Calculated properties

When PdAu2 (I4/mmm, #139) is calculated with r2SCAN, the enthalpy of formation is -0.1 eV atom⁻¹.